Relaxed structures from a DFT study of interstitial Ni at the Ga core of the 30° Shockley partial in GaP (F-43m)

They can include metastable forms and reference structures, such as a clean host or a free molecule. Learned potentials proposed many of the starting structures, and made any amorphous part.

The defect in the dipole's cell (Ga288NiP288, charge +2), relaxed in r2SCAN:
577
Lattice="20.6184 -18.908 0.9328 19.5518 18.908 -0.8187 0 0 15.4207" pbc="T T T"
P 12.016 9.037 -0.333
Ga 27.618 9.837 -0.264
P 16.533 5.897 -0.165
Ga 25.433 6.686 -0.182
P 18.738 9.035 -0.151
P 25.409 9.038 -0.191
Ga 14.26 9.815 -0.218
P 14.285 12.185 -0.198
Ga 16.598 3.541 -0.098
Ga 23.281 3.537 -0.07
P 23.222 5.893 -0.129
Ga 18.762 6.677 -0.133
Ga 20.964 9.818 -0.144
P 20.967 12.178 -0.116
Ga 16.528 12.966 -0.126
Ga 23.188 12.963 -0.141
P 23.21 15.321 -0.073
P 21.071 2.744 -0.048
P 16.588 15.331 -0.046
Ga 18.834 16.132 -0.021
P 12.473 -0.441 0.148
P 18.975 -0.396 0.081
Ga 14.629 0.397 0.063
Ga 21.189 0.388 0.072
P 16.891 -3.537 0.213
Ga 19.107 -2.753 0.186
Ga 12.495 -2.806 0.283
Ga 25.834 -2.764 0.258
P 28.168 -6.685 0.404
P 30.436 -3.486 0.435
Ga 10.316 -6.053 0.454
Ga 30.41 -5.88 0.502
P 10.347 -3.74 0.46
P 8.07 -6.733 0.577
Ga 5.863 -2.787 0.69
Ga 32.707 -2.76 0.781
P 5.905 -0.411 0.824
Ga 3.757 0.424 0.927
Ga 30.864 0.663 1.03
P 32.928 -0.388 1.076
P 39.631 -0.406 1.062
Ga 37.432 0.402 1.114
P 4.06 2.772 1.155
Ga 6.331 3.539 1.222
P 6.385 5.9 1.325
Ga 33.21 3.641 1.394
P 33.211 5.977 1.46
Ga 8.64 6.651 1.51
P 9.214 -0.6 1.619
P 10.987 2.695 1.632
P 30.99 2.92 1.596
Ga 28.747 6.754 1.646
Ga 10.895 9.838 1.573
Ga 13.215 3.527 1.743
P 13.163 5.888 1.669
P 26.557 5.912 1.74
Ga 15.4 6.675 1.748
P 15.385 9.038 1.723
P 28.744 9.091 1.651
Ga 24.296 9.819 1.745
Ga 26.6 3.554 1.791
P 19.883 5.891 1.804
Ga 22.103 6.677 1.796
P 22.078 9.033 1.78
Ga 17.621 9.819 1.774
P 17.636 12.182 1.803
P 24.294 12.173 1.769
Ga 19.867 12.969 1.822
P 17.725 2.748 1.853
P 24.405 2.748 1.863
Ga 19.945 3.534 1.866
P 19.917 15.331 1.898
Ga 22.145 16.131 1.883
P 15.654 -0.399 2.044
P 22.334 -0.404 2.006
P 29.011 -0.395 2.008
Ga 11.306 0.373 2.001
Ga 17.864 0.394 2.006
Ga 24.541 0.392 1.987
P 18.018 -16.139 2.113
Ga 20.246 -15.339 2.085
P 20.24 -3.541 2.121
Ga 15.781 -2.756 2.142
Ga 22.463 -2.762 2.131
P 20.3 -12.979 2.163
Ga 15.883 -12.164 2.211
Ga 22.534 -12.196 2.177
P 15.874 -9.814 2.243
P 22.554 -9.833 2.209
Ga 18.098 -9.035 2.205
P 18.072 -6.68 2.193
P 24.784 -6.69 2.234
Ga 20.296 -5.9 2.182
P 13.576 -3.557 2.227
P 26.99 -3.539 2.226
Ga 24.79 -9.056 2.256
Ga 13.616 -5.914 2.267
Ga 27.021 -5.91 2.306
Ga 9.19 -2.887 2.311
Ga 29.229 -2.745 2.292
P 29.279 -9.875 2.404
Ga 11.422 -9.062 2.374
P 11.407 -6.717 2.402
P 31.533 -6.686 2.464
Ga 6.955 -5.955 2.516
Ga 33.781 -5.924 2.649
P 6.974 -3.605 2.564
Ga 7.213 0.391 2.632
P 33.827 -3.548 2.721
Ga 36.09 -2.773 2.813
P 2.729 -0.408 2.86
Ga 0.534 0.405 2.912
P 36.242 -0.399 3
Ga 34.053 0.457 3.043
P 7.501 2.708 3.138
P 34.243 2.803 3.308
Ga 32.106 6.728 3.417
Ga 9.782 3.44 3.485
P 9.776 5.83 3.469
P 29.88 5.972 3.542
P 12.016 9.034 3.526
Ga 29.853 3.636 3.554
Ga 12.014 6.654 3.572
Ga 14.256 9.822 3.637
Ga 27.626 9.851 3.589
P 14.352 2.741 3.712
P 27.701 2.774 3.733
P 16.528 5.889 3.691
P 23.225 5.896 3.723
Ga 18.759 6.673 3.723
Ga 25.435 6.692 3.671
P 18.74 9.034 3.704
P 25.415 9.047 3.663
Ga 20.967 9.82 3.711
P 14.276 12.196 3.657
P 20.979 12.182 3.737
Ga 16.519 12.971 3.727
Ga 23.203 12.972 3.713
P 21.074 2.745 3.803
Ga 16.588 3.529 3.761
Ga 23.281 3.54 3.781
P 16.569 15.338 3.805
P 23.256 15.336 3.779
Ga 18.812 16.132 3.832
P 19.006 -0.402 3.926
P 25.667 -0.407 3.938
Ga 14.477 0.391 3.941
Ga 21.208 0.389 3.915
Ga 27.853 0.43 3.888
P 21.336 -16.137 4.007
Ga 23.577 -15.341 4.022
Ga 19.117 -2.758 4.039
P 12.234 -0.417 4.045
Ga 16.925 -15.329 4.052
P 16.965 -12.971 4.127
P 23.642 -12.981 4.108
Ga 19.193 -12.186 4.098
P 19.203 -9.826 4.13
Ga 21.433 -9.046 4.132
P 21.417 -6.685 4.118
Ga 16.957 -5.904 4.122
Ga 23.649 -5.91 4.147
P 16.905 -3.547 4.065
P 23.599 -3.547 4.08
Ga 12.443 -2.769 4.142
Ga 25.829 -2.767 4.119
Ga 25.885 -12.206 4.176
P 25.914 -9.839 4.197
Ga 14.763 -9.046 4.184
P 14.74 -6.694 4.178
P 12.547 -9.843 4.266
Ga 28.158 -9.064 4.306
P 28.166 -6.683 4.262
Ga 10.261 -5.894 4.318
P 10.223 -3.506 4.33
P 30.424 -3.484 4.284
P 8.06 -6.709 4.433
Ga 30.407 -5.879 4.36
Ga 5.936 -2.788 4.538
P 6.185 -0.422 4.633
Ga 32.695 -2.772 4.65
Ga 3.94 0.397 4.748
P 39.549 -0.404 4.911
P 32.94 -0.397 4.968
Ga 37.348 0.409 4.962
P 4.092 2.759 5
Ga 6.351 3.528 5.063
P 6.395 5.895 5.169
Ga 33.211 3.641 5.279
P 33.207 5.976 5.334
Ga 30.962 0.638 5.446
Ga 8.645 6.652 5.358
Ga 10.895 9.843 5.428
P 10.946 2.671 5.512
P 30.984 2.921 5.485
P 13.152 5.871 5.528
Ga 28.754 6.732 5.487
P 28.746 9.075 5.492
Ga 13.196 3.503 5.608
P 26.552 5.916 5.594
Ga 15.393 6.666 5.602
Ga 22.104 6.674 5.65
P 15.382 9.032 5.573
P 22.076 9.03 5.635
Ga 17.619 9.816 5.626
Ga 24.294 9.814 5.6
P 17.637 12.181 5.649
P 24.288 12.167 5.629
P 17.73 2.747 5.705
P 24.392 2.747 5.717
Ga 19.949 3.533 5.719
Ga 26.58 3.566 5.657
P 19.885 5.889 5.657
Ga 19.869 12.97 5.669
P 19.921 15.333 5.737
Ga 22.15 16.137 5.719
P 15.674 -0.405 5.841
Ga 17.878 0.392 5.827
Ga 24.514 0.391 5.838
Ga 20.229 -15.338 5.94
P 22.314 -0.407 5.86
P 28.973 -0.397 5.87
P 17.994 -16.136 5.967
P 20.292 -12.978 6.018
Ga 22.526 -12.191 6.034
Ga 20.293 -5.902 6.04
P 13.578 -3.565 6.048
P 20.235 -3.544 5.981
Ga 15.783 -2.761 5.981
Ga 22.456 -2.764 5.987
Ga 15.879 -12.167 6.074
P 15.871 -9.816 6.105
P 22.55 -9.83 6.064
Ga 24.788 -9.055 6.113
Ga 18.095 -9.038 6.064
P 18.069 -6.681 6.053
P 24.782 -6.689 6.091
Ga 13.619 -5.921 6.106
P 26.987 -3.538 6.086
Ga 11.179 0.364 6.05
Ga 11.42 -9.072 6.194
P 11.409 -6.727 6.192
Ga 27.02 -5.91 6.166
Ga 29.231 -2.763 6.158
P 29.281 -9.874 6.257
P 31.531 -6.681 6.321
Ga 6.949 -5.964 6.383
Ga 9.159 -2.885 6.379
Ga 33.778 -5.915 6.512
P 6.95 -3.62 6.458
P 33.816 -3.539 6.595
P 2.753 -0.399 6.641
Ga 36.084 -2.773 6.674
Ga 0.548 0.407 6.704
Ga 7.085 0.409 6.684
P 36.232 -0.401 6.882
Ga 34.04 0.443 6.997
P 7.464 2.736 7.014
P 9.158 -0.595 7.065
P 34.238 2.798 7.187
P 9.768 5.842 7.326
Ga 32.092 6.748 7.285
Ga 9.759 3.46 7.354
P 29.868 5.985 7.402
Ga 12.011 6.657 7.427
P 12.017 9.036 7.379
Ga 27.62 9.831 7.435
Ga 29.848 3.649 7.451
P 16.534 5.896 7.544
Ga 25.431 6.685 7.531
P 25.409 9.037 7.518
Ga 14.26 9.819 7.489
P 14.285 12.189 7.505
P 14.376 2.74 7.566
P 27.69 2.782 7.582
Ga 16.599 3.539 7.612
Ga 23.278 3.535 7.643
P 23.221 5.891 7.579
Ga 18.763 6.676 7.577
P 18.738 9.035 7.558
Ga 20.964 9.818 7.565
P 20.967 12.178 7.592
Ga 16.528 12.968 7.578
Ga 23.187 12.963 7.567
P 16.589 15.332 7.65
P 23.21 15.321 7.634
Ga 27.799 0.436 7.746
P 21.069 2.742 7.661
Ga 18.833 16.134 7.68
P 21.341 -16.138 7.847
P 18.974 -0.399 7.787
P 25.626 -0.406 7.778
Ga 14.63 0.396 7.774
Ga 21.187 0.386 7.774
Ga 16.916 -15.331 7.917
Ga 23.583 -15.344 7.862
P 16.889 -3.541 7.922
P 23.593 -3.55 7.934
Ga 19.105 -2.755 7.895
P 12.474 -0.442 7.858
P 16.964 -12.973 7.987
P 23.644 -12.984 7.954
Ga 19.191 -12.188 7.956
Ga 25.891 -12.216 8.024
P 19.204 -9.829 7.986
Ga 14.753 -9.038 8.042
Ga 21.432 -9.048 7.989
P 14.726 -6.684 8.036
P 21.416 -6.688 7.974
Ga 16.947 -5.899 7.979
Ga 23.646 -5.911 8.003
Ga 12.496 -2.807 7.993
Ga 25.818 -2.763 7.976
P 12.528 -9.811 8.125
P 25.916 -9.845 8.05
P 28.167 -6.684 8.119
P 30.426 -3.474 8.15
Ga 28.159 -9.066 8.161
Ga 10.317 -6.055 8.163
Ga 30.407 -5.869 8.217
P 10.347 -3.742 8.17
P 8.071 -6.737 8.281
Ga 5.862 -2.786 8.398
Ga 32.695 -2.714 8.527
P 5.905 -0.41 8.53
Ga 3.756 0.425 8.629
P 39.63 -0.404 8.747
Ga 37.43 0.404 8.793
P 32.854 -0.352 8.893
P 4.06 2.772 8.862
Ga 6.331 3.539 8.931
P 6.386 5.901 9.035
Ga 33.171 3.626 9.152
P 33.205 5.967 9.186
Ga 8.641 6.652 9.22
P 9.213 -0.601 9.329
P 10.988 2.695 9.342
P 30.956 2.907 9.347
Ga 28.745 6.757 9.337
P 28.741 9.094 9.349
Ga 10.896 9.842 9.282
P 13.164 5.887 9.379
P 15.386 9.037 9.429
Ga 13.216 3.526 9.453
Ga 26.593 3.561 9.524
P 19.883 5.89 9.514
P 26.554 5.916 9.452
Ga 15.401 6.674 9.456
Ga 22.103 6.676 9.506
P 22.077 9.034 9.49
Ga 17.621 9.819 9.482
Ga 24.295 9.82 9.453
P 17.637 12.182 9.508
P 24.292 12.175 9.478
Ga 19.867 12.969 9.529
P 17.726 2.748 9.564
P 24.398 2.749 9.577
Ga 19.947 3.533 9.578
P 19.917 15.331 9.601
Ga 22.145 16.131 9.589
P 22.316 -0.406 9.714
P 28.886 -0.398 9.66
Ga 11.306 0.372 9.711
Ga 17.867 0.393 9.716
Ga 24.515 0.392 9.696
P 18.015 -16.139 9.815
Ga 20.243 -15.34 9.789
P 20.235 -3.544 9.832
Ga 22.456 -2.764 9.843
P 15.657 -0.399 9.754
P 20.299 -12.981 9.872
Ga 15.873 -12.169 9.93
Ga 22.532 -12.197 9.887
P 22.551 -9.835 9.919
Ga 18.094 -9.038 9.916
P 18.069 -6.682 9.904
P 24.778 -6.695 9.945
Ga 20.293 -5.902 9.893
P 13.576 -3.557 9.938
P 26.972 -3.546 9.939
Ga 15.782 -2.756 9.852
Ga 30.933 0.642 9.911
P 15.871 -9.818 9.956
Ga 24.787 -9.059 9.966
Ga 13.616 -5.914 9.977
Ga 27.013 -5.913 10.02
Ga 9.19 -2.887 10.02
Ga 29.2 -2.732 9.999
P 29.281 -9.874 10.115
Ga 11.42 -9.062 10.086
P 11.406 -6.717 10.113
P 31.537 -6.683 10.171
Ga 6.955 -5.955 10.221
P 6.973 -3.605 10.272
Ga 7.21 0.39 10.341
Ga 33.788 -5.924 10.356
P 33.845 -3.557 10.427
Ga 36.111 -2.782 10.52
P 2.732 -0.408 10.561
Ga 0.539 0.406 10.606
P 36.349 -0.42 10.705
Ga 34.172 0.376 10.777
P 7.499 2.707 10.848
P 34.265 2.759 11.017
Ga 32.102 6.737 11.135
Ga 9.781 3.439 11.195
P 9.775 5.829 11.178
P 12.017 9.033 11.234
Ga 29.867 3.722 11.278
P 29.859 6.039 11.255
Ga 12.014 6.653 11.282
Ga 14.259 9.817 11.345
Ga 27.624 9.858 11.29
P 14.353 2.741 11.423
P 27.724 2.772 11.44
P 16.529 5.89 11.401
P 23.225 5.897 11.434
Ga 18.76 6.674 11.434
Ga 25.434 6.697 11.382
P 18.739 9.035 11.414
P 25.414 9.051 11.372
Ga 20.967 9.821 11.421
P 14.282 12.186 11.362
P 20.978 12.184 11.447
Ga 16.524 12.963 11.438
Ga 23.202 12.973 11.422
P 21.076 2.746 11.517
Ga 16.589 3.53 11.471
Ga 23.283 3.541 11.498
P 16.582 15.326 11.514
P 23.253 15.337 11.489
Ga 18.821 16.128 11.542
P 19.006 -0.4 11.64
Ga 21.208 0.391 11.631
Ga 27.797 0.401 11.586
P 21.337 -16.137 11.711
Ga 23.577 -15.34 11.729
P 25.615 -0.407 11.654
Ga 14.479 0.392 11.652
Ga 16.922 -15.335 11.76
P 16.97 -12.975 11.837
P 23.643 -12.981 11.817
Ga 19.194 -12.188 11.808
P 19.204 -9.828 11.84
Ga 21.432 -9.047 11.843
P 21.414 -6.687 11.829
Ga 16.958 -5.901 11.833
P 23.592 -3.55 11.792
P 16.905 -3.545 11.776
Ga 19.118 -2.757 11.751
Ga 25.819 -2.764 11.832
P 12.235 -0.416 11.755
Ga 25.887 -12.205 11.885
P 25.917 -9.837 11.907
Ga 14.765 -9.04 11.896
P 14.742 -6.689 11.889
Ga 23.645 -5.912 11.858
Ga 12.443 -2.768 11.852
P 12.55 -9.834 11.98
Ga 28.161 -9.059 12.016
P 28.174 -6.677 11.97
Ga 10.261 -5.891 12.027
P 10.223 -3.503 12.039
P 30.446 -3.459 11.984
P 8.059 -6.704 12.138
Ga 30.415 -5.855 12.06
Ga 5.934 -2.789 12.248
P 6.181 -0.422 12.344
Ga 32.744 -2.755 12.359
Ga 31.083 0.607 12.397
Ga 3.934 0.397 12.458
P 39.597 -0.41 12.622
P 33.12 -0.428 12.721
Ga 37.413 0.405 12.67
P 4.089 2.759 12.71
Ga 6.348 3.527 12.773
P 6.395 5.894 12.879
Ga 33.239 3.616 12.983
P 33.219 5.962 13.036
Ga 8.645 6.652 13.067
Ga 10.895 9.844 13.135
P 10.945 2.671 13.222
P 31.014 2.946 13.159
P 13.152 5.871 13.238
Ga 28.732 6.778 13.184
P 28.738 9.11 13.206
Ga 13.195 3.503 13.318
P 26.551 5.919 13.304
Ga 15.393 6.666 13.313
P 15.382 9.031 13.285
P 22.077 9.032 13.346
Ga 17.619 9.815 13.338
Ga 24.294 9.816 13.311
P 24.287 12.169 13.34
P 17.731 2.749 13.416
P 24.404 2.755 13.433
Ga 19.949 3.534 13.431
Ga 26.602 3.563 13.354
P 19.885 5.891 13.369
Ga 22.104 6.676 13.361
P 17.637 12.179 13.365
Ga 19.869 12.969 13.383
Ga 22.15 16.137 13.433
P 29.053 -0.413 13.495
Ga 17.879 0.394 13.54
P 19.921 15.332 13.453
Ga 20.238 -15.336 13.648
P 15.676 -0.403 13.552
P 22.313 -0.403 13.583
Ga 24.51 0.4 13.558
P 18.011 -16.137 13.671
P 20.298 -12.977 13.728
Ga 22.53 -12.189 13.743
P 20.237 -3.542 13.693
Ga 15.784 -2.759 13.691
Ga 22.458 -2.761 13.7
Ga 15.882 -12.165 13.779
P 15.876 -9.814 13.815
P 22.553 -9.829 13.774
Ga 24.79 -9.053 13.823
Ga 18.098 -9.035 13.773
P 18.071 -6.679 13.764
P 24.786 -6.687 13.799
Ga 13.621 -5.916 13.816
Ga 20.295 -5.9 13.751
P 13.579 -3.56 13.759
P 27.001 -3.532 13.787
Ga 11.178 0.364 13.761
Ga 11.421 -9.06 13.902
P 11.409 -6.717 13.902
Ga 27.023 -5.903 13.869
Ga 29.253 -2.753 13.867
P 29.282 -9.874 13.966
P 31.534 -6.68 14.023
Ga 6.949 -5.966 14.095
Ga 9.158 -2.884 14.09
Ga 33.787 -5.934 14.219
P 6.949 -3.621 14.169
P 33.845 -3.568 14.294
Ni 29.847 1.423 14.325
Ga 36.107 -2.782 14.386
P 2.757 -0.4 14.361
Ga 0.554 0.406 14.431
Ga 7.081 0.408 14.396
P 36.336 -0.418 14.596
Ga 34.165 0.409 14.659
P 7.462 2.736 14.725
P 9.156 -0.594 14.776
P 34.277 2.773 14.884
P 9.767 5.842 15.036
Ga 32.113 6.766 14.974
Ga 9.757 3.46 15.064
Ga 29.877 3.775 15.148
P 29.868 6.069 15.1
Ga 12.01 6.658 15.137
P 14.375 2.741 15.276
P 27.73 2.781 15.279
P 25.654 -0.404 15.489
Ga 27.848 0.378 15.466
P 21.341 -16.138 15.561
Ga 16.938 -15.33 15.622
Ga 23.584 -15.344 15.575
P 23.603 -3.545 15.644
P 16.973 -12.972 15.692
P 23.645 -12.984 15.665
Ga 19.198 -12.185 15.665
Ga 25.891 -12.215 15.734
P 19.208 -9.826 15.696
Ga 14.76 -9.029 15.749
Ga 21.436 -9.045 15.699
P 14.73 -6.677 15.746
P 21.421 -6.685 15.684
Ga 16.95 -5.894 15.689
Ga 23.651 -5.908 15.712
P 12.535 -9.797 15.83
P 25.917 -9.845 15.76
Ga 28.159 -9.067 15.87
